{"formula": "La2Pt5Cu5", "sg": "Pmmm, no. 47", "xc": "DFT-r2SCAN", "interband ε2 (3 eV)": 13, "interband ε2 (5 eV)": 6.0}
{"formula": "EuBe2(BO3)2", "sg": "Fddd, no. 70", "xc": "DFT-r2SCAN", "volume [Å³ per atom]": 10.2}
{"formula": "Ca4SiBr4", "sg": "C2/m", "xc": "DFT-HSE06", "calculated least direct gap [eV]": 1.07, "calculated band gap with spin-orbit coupling [eV]": 0.97}
{"formula": "K3AcBi2S6", "sg": "C2/m", "xc": "r2SCAN shifted to the HSE06 gap + spin-orbit coupling", "refractive index at 589 nm (perpendicular to the ab plane)": 2.68, "refractive index at 589 nm (along b)": 3.00, "refractive index at 589 nm (along a)": 3.00}
{"formula": "La3Ag2In", "sg": "P-3m1, no. 164", "xc": "DFT-r2SCAN", "energy of formation [eV per atom]": -0.39}
{"formula": "NiSbSe4", "sg": "P2/m", "xc": "r2SCAN+rVV10", "states at the Fermi level [per eV per atom]": 0.33}
{"formula": "KNa2InCl4", "sg": "P2/m, no. 10", "xc": "r2SCAN+rVV10", "energy of formation [eV per atom]": -1.86}
{"formula": "CaLa2Zn6", "sg": "P6/mmm, no. 191", "xc": "DFT-r2SCAN", "shear modulus [GPa]": 24.1, "Young's modulus [GPa]": 62.9, "Poisson ratio": 0.30, "density [g/cm³]": 5.85, "hydrostatic bulk modulus [GPa]": 50.3, "universal anisotropy index": 0.70}
{"formula": "Li8N2Po", "sg": "I41md, no. 109", "xc": "DFT-r2SCAN", "hole mass (in the ab plane) [m_e]": 1.9, "hole mass (along c) [m_e]": 1.8}
{"formula": "Ti2IrZn", "sg": "P4/mmm, no. 123", "xc": "DFT-r2SCAN", "energy of formation [eV per atom]": -0.58}
{"formula": "InSn3I8", "sg": "R-3m, no. 166", "xc": "r2SCAN+rVV10", "states at the Fermi level [per eV per atom]": 0.11}
{"formula": "LiZr5P6", "sg": "C2/m, no. 12", "xc": "DFT-r2SCAN", "nearest neighbours (Li–P) [Å]": 2.62, "nearest neighbours (Zr–P) [Å]": 2.63}
{"formula": "quadruple perovskite NdCu3Fe4O12", "xc": "r2SCAN+U", "largest spin moment within a sphere without 4f moments [μB]": 3.91, "best other order less best altermagnet [meV per magnetic atom]": -55}
{"formula": "Rh4Zn3Ge", "sg": "P4/mmm", "xc": "DFT-r2SCAN", "resistivity times mean free path along worst axis [×10⁻¹⁶ Ω m²]": 13.1}
{"formula": "K2BaGeSe4", "sg": "I-42m, no. 121", "xc": "r2SCAN+rVV10", "mean Bader basin volume (K) [Å³]": 20.9, "mean Bader basin volume (Ba) [Å³]": 28.4, "mean Bader basin volume (Ge) [Å³]": 15.9, "mean Bader basin volume (Se) [Å³]": 37.8}
{"formula": "Ce(CO3)2", "sg": "I-42d, no. 122", "xc": "DFT-r2SCAN", "nearest neighbours (C–O) [Å]": 1.27, "nearest neighbours (Ce–O) [Å]": 2.28}
{"formula": "CrV3O9", "sg": "C2/c, no. 15", "xc": "r2SCAN+U", "electron density of states mass [m_e]": 2.1, "effective density of conduction states at 300 K [per cm³]": 7.8e+19, "distance to the next conduction band of its spin [eV]": 0.16, "hole mass [m_e]": 5.9, "hole density of states mass [m_e]": 11, "effective density of valence states at 300 K [per cm³]": 9.2e+20}
{"formula": "FrZnCrF6", "sg": "Imma, no. 74", "xc": "r2SCAN+U shifted to the HSE06 gap", "onset of direct absorption at 1 per μm [eV]": 6.29, "calculated onset above band gap [eV]": 0.88, "onset of direct absorption at 10 per μm [eV]": 6.97, "direct absorption at 589 nm [per μm]": 0.00, "efficiency of an ideal solar cell 0.5 μm thick by direct absorption [%]": 0.0}
{"formula": "Ca4CeN4", "sg": "C2/m", "xc": "DFT-r2SCAN", "electrons per atom (filled shells, Ce 5d)": 1.9, "band centre from the valence band top (filled shells, Ce 5d) [eV]": -1.68, "electrons per atom (filled shells, Ce 4f)": 0.9, "band centre from the valence band top (filled shells, Ce 4f) [eV]": -0.58, "electrons per atom (filled shells, N 2p)": 4.5, "band centre from the valence band top (filled shells, N 2p) [eV]": -0.96}
{"formula": "Sr2MnSnO6", "sg": "P4/mmm", "xc": "r2SCAN+U", "mean Bader charge (Sr) [e]": 1.63, "mean Bader charge (Mn) [e]": 2.01, "mean Bader charge (Sn) [e]": 2.66, "mean Bader charge (O) [e]": -1.32}
{"formula": "Nb6MnAl", "sg": "Pm-3, no. 200", "xc": "DFT-r2SCAN", "nearest neighbours (Nb–Nb) [Å]": 2.54, "nearest neighbours (Nb–Mn) [Å]": 2.88, "nearest neighbours (Nb–Al) [Å]": 2.90}
{"formula": "K2ZrI6", "sg": "R-3", "xc": "r2SCAN shifted to the HSE06 gap + spin-orbit coupling", "refractive index at long wavelengths": 2.13, "electronic permittivity": 4.55, "refractive index at 589 nm": 2.37, "birefringence at long wavelengths": 0.023, "birefringence at 589 nm": 0.073, "onset of direct absorption at 1 per μm [eV]": 2.49}
{"formula": "Fe4CoGa", "sg": "P4/mmm, no. 123", "xc": "DFT-r2SCAN", "unscreened plasma energy of free electrons [eV]": 5.58, "least unscreened plasma energy over polarisations [eV]": 5.49, "lowest plasmon [eV]": 16.60, "plasmonic quality −ε1/ε2 at 633 nm": 0.11, "sunlight absorbed by an opaque piece [%]": 38, "daylight through a 10 nm film [%]": 24}
{"formula": "FeCoPd4", "sg": "P4/mmm, no. 123", "xc": "DFT-r2SCAN", "absorption of a small sphere in water (400 to 700 nm) [μm²/μm³]": 15, "absorption of a small sphere in water (700 to 1350 nm) [μm²/μm³]": 4.1}